LiInO2 (I41/amd), electrons / r²SCAN+SOC / Seebeck coefficient at 900 K (doping 1e+18 per cm³) -486 μV/K / Seebeck coefficient at 900 K (doping 1e+19 per cm³) -290 μV/K / Seebeck coefficient at 900 K (doping 1e+20 per cm³) -120 μV/K
strontium zinc phosphide SrZn2P2 (P-3m1, no. 164), conduction-band electrons / HSE06+SOC / Seebeck coefficient at 900 K (doping 1e+18 per cm³) -674 μV/K / Seebeck coefficient at 900 K (doping 1e+19 per cm³) -476 μV/K / Seebeck coefficient at 900 K (doping 1e+20 per cm³) -282 μV/K / Seebeck coefficient at 900 K (doping 1e+21 per cm³) -116 μV/K
Cu2InAlSe2S2 (P1, no. 1), conduction-band electrons / r²SCAN+SOC (remark: The undoped crystal's own electrons and holes change the coefficient by 10 μV/K or more up to 10¹⁸ per cm³ at 900 K, and the second set's often at heavier doping and lower temperature too. Those values hang on the gap, and on giving electrons and holes the same relaxation time. r2SCAN usually makes a gap too narrow. HSE06 gives these bands a gap of 1.71 eV) / Seebeck coefficient at 900 K (doping 1e+18 per cm³) -403 μV/K / Seebeck coefficient at 900 K (doping 1e+19 per cm³) -225 μV/K / Seebeck coefficient at 900 K (doping 1e+20 per cm³) -89 μV/K
B20 osmium monosilicide, p-type transport / HSE06+SOC / Seebeck coefficient at 900 K (doping 1e+18 per cm³) 157 μV/K / Seebeck coefficient at 900 K (doping 1e+19 per cm³) 381 μV/K / Seebeck coefficient at 900 K (doping 1e+20 per cm³) 312 μV/K / Seebeck coefficient at 900 K (doping 1e+21 per cm³) 134 μV/K
barium phosphide BaP10 (Cmc21, no. 36), conduction-band electrons / r²SCAN+SOC / Seebeck coefficient at 900 K (doping 1e+18 per cm³) -752 μV/K / Seebeck coefficient at 900 K (doping 1e+19 per cm³) -559 μV/K / Seebeck coefficient at 900 K (doping 1e+20 per cm³) -361 μV/K / Seebeck coefficient at 900 K (doping 1e+21 per cm³) -163 μV/K
Pb2O3 (lead sesquioxide) (R-3, no. 148), conduction-band electrons / HSE06+SOC / Seebeck coefficient at 900 K (doping 1e+18 per cm³) -671 μV/K / Seebeck coefficient at 900 K (doping 1e+19 per cm³) -473 μV/K / Seebeck coefficient at 900 K (doping 1e+20 per cm³) -278 μV/K / Seebeck coefficient at 900 K (doping 1e+21 per cm³) -109 μV/K
SrWON2 (P1, no. 1), p-type transport / r²SCAN+SOC (remark: The undoped crystal's own electrons and holes change the coefficient by 10 μV/K or more up to 10¹⁹ per cm³ at 900 K, and the second set's often at heavier doping and lower temperature too. Those values hang on the gap, and on giving electrons and holes the same relaxation time. r2SCAN usually makes a gap too narrow. HSE06 gives these bands a gap of 1.41 eV) / Seebeck coefficient at 900 K (doping 1e+18 per cm³) 53 μV/K / Seebeck coefficient at 900 K (doping 1e+19 per cm³) 477 μV/K / Seebeck coefficient at 900 K (doping 1e+20 per cm³) 323 μV/K / Seebeck coefficient at 900 K (doping 1e+21 per cm³) 134 μV/K
strontium titanium vanadium oxide SrTiV2O8 (C2/m, no. 12), conduction-band electrons / r²SCAN+SOC / Seebeck coefficient at 900 K (doping 1e+18 per cm³) -686 μV/K / Seebeck coefficient at 900 K (doping 1e+19 per cm³) -488 μV/K / Seebeck coefficient at 900 K (doping 1e+20 per cm³) -291 μV/K / Seebeck coefficient at 900 K (doping 1e+21 per cm³) -107 μV/K
strontium palladium silicide SrPdSi (P213, no. 198), conduction-band electrons / r²SCAN+SOC (remark: The undoped crystal's own electrons and holes change the coefficient by 10 μV/K or more up to 10²¹ per cm³ at 300 K, up to 10²¹ at 600 K and up to 10²¹ at 900 K, and the second set's often at heavier doping and lower temperature too. Those values, of which some even have their sign reversed, hang on the overlap, and on giving electrons and holes the same relaxation time. HSE06 gives these bands no gap) / Seebeck coefficient at 900 K (doping 1e+18 per cm³) 28 μV/K / Seebeck coefficient at 900 K (doping 1e+19 per cm³) 28 μV/K / Seebeck coefficient at 900 K (doping 1e+20 per cm³) 28 μV/K / Seebeck coefficient at 900 K (doping 1e+21 per cm³) 26 μV/K
InCl3 (C2/m), holes / r²SCAN+SOC / Seebeck coefficient at 900 K (doping 1e+18 per cm³) 866 μV/K / Seebeck coefficient at 900 K (doping 1e+19 per cm³) 668 μV/K / Seebeck coefficient at 900 K (doping 1e+20 per cm³) 470 μV/K / Seebeck coefficient at 900 K (doping 1e+21 per cm³) 274 μV/K
barium silver rhodium fluoride BaAgRhF6 (P312, no. 149), conduction-band electrons / r²SCAN+SOC (remark: The electrons are so heavy that they may hop rather than move in bands, which the calculation assumes) / Seebeck coefficient at 900 K (doping 1e+18 per cm³) -836 μV/K / Seebeck coefficient at 900 K (doping 1e+19 per cm³) -637 μV/K / Seebeck coefficient at 900 K (doping 1e+20 per cm³) -439 μV/K / Seebeck coefficient at 900 K (doping 1e+21 per cm³) -238 μV/K
Ba4RhSbO8 (Cmmm, no. 65), p-type transport / HSE06+SOC / Seebeck coefficient at 900 K (doping 1e+18 per cm³) 784 μV/K / Seebeck coefficient at 900 K (doping 1e+19 per cm³) 586 μV/K / Seebeck coefficient at 900 K (doping 1e+20 per cm³) 388 μV/K / Seebeck coefficient at 900 K (doping 1e+21 per cm³) 194 μV/K
TiSnGeO6 (P-31c), electrons / r²SCAN+SOC / Seebeck coefficient at 900 K (doping 1e+18 per cm³) -713 μV/K / Seebeck coefficient at 900 K (doping 1e+19 per cm³) -515 μV/K / Seebeck coefficient at 900 K (doping 1e+20 per cm³) -320 μV/K / Seebeck coefficient at 900 K (doping 1e+21 per cm³) -144 μV/K
RbGeCl3 (P21/m), electrons / r²SCAN+SOC / Seebeck coefficient at 900 K (doping 1e+18 per cm³) -805 μV/K / Seebeck coefficient at 900 K (doping 1e+19 per cm³) -607 μV/K / Seebeck coefficient at 900 K (doping 1e+20 per cm³) -410 μV/K / Seebeck coefficient at 900 K (doping 1e+21 per cm³) -222 μV/K
cadmium zinc sulfide CdZnS2 (Pmc21, no. 26), conduction-band electrons / r²SCAN+SOC / Seebeck coefficient at 900 K (doping 1e+18 per cm³) -421 μV/K / Seebeck coefficient at 900 K (doping 1e+19 per cm³) -230 μV/K / Seebeck coefficient at 900 K (doping 1e+20 per cm³) -83 μV/K
Rb2AgNbS4 (Fddd), electrons / HSE06+SOC / Seebeck coefficient at 900 K (doping 1e+18 per cm³) -789 μV/K / Seebeck coefficient at 900 K (doping 1e+19 per cm³) -590 μV/K / Seebeck coefficient at 900 K (doping 1e+20 per cm³) -392 μV/K / Seebeck coefficient at 900 K (doping 1e+21 per cm³) -192 μV/K